Calculated properties

TaTiC2 in R-3m, No. 166, uniaxial [1-100] strain of +2.4% by PET-OMAD-S (machine-learned potential) -> average volume per atom 10.5 Å3/atom
YCr6Ga4Al2 in Immm, No. 71 by PBE -> average volume per atom 14.7 Å3/atom
LaPbAlNbO6 in F-43m, No. 216 by PBE -> average volume per atom 12.3 Å3/atom
ordered CoGe0.25Si0.75 in R3, No. 146, at 7.5 gigapascals by PBE+rVV10L -> average volume per atom 10.8 Å3/atom
CsBa2AsCl2 in P-6m2, No. 187, uniaxial [11-20] strain of +0.75% by MACE-MPA-0 (machine-learned potential) -> average volume per atom 39.5 Å3/atom
ordered Zr0.5Ti0.5O2 in P2_1, No. 4, uniaxial [010] strain of +1.5% by LDA -> average volume per atom 10.3 Å3/atom
ordered Cd0.5Hg0.5Te in P4/mmm, No. 123 by r2SCAN+rVV10 -> average volume per atom 27.8 Å3/atom
ordered CuSn0.5Ge0.5O2 in P-3m1, No. 164 by MACE-MPA-0 (machine-learned potential) -> average volume per atom 13.7 Å3/atom